[r²SCAN] 4H-SiC in P6₃mc, No. 186, under biaxial strain of +0.5% in the (101̄0) plane: lattice constant c = 10.12 Å, density = 3.197 g/cm³, mean distance to the nearest neighbour = 1.886 Å, shortest distance from C to its first shell of neighbours = 1.885 Å, longest distance from C to its first shell of neighbours = 1.902 Å, strain normal to the (10-10) plane = -0.145 % [measured: unstrained SiC (4-layer polytype, P63mc): density = 3.21 g/cm³ (ceramic, sintered, mixed 4H/6H, powder with 0.6 wt% O); unstrained SiC (4H, P63mc): a = 3.073, c = 10.053 Å (300 K, X-ray diffraction)]